Calculated properties

When ordered TiSn0.5Si0.5O4 in Pmmm, #47 is calculated with rigid-ion Morse (force field), the volume is 10.3 Å3/atom.

When Au2AgSb in P-6m2, #187 is calculated with PBE, the volume is 20.3 Å3/atom.

We ran SevenNet-l3i5 (machine-learned potential) on LiFeMn2O6 in R3 and found that its volume is 9.8 Å3/atom.

We ran PET-MAD-S 1.6 (machine-learned potential) on HfTa3Si4 in Pm and found that its volume is 15.4 Å3/atom.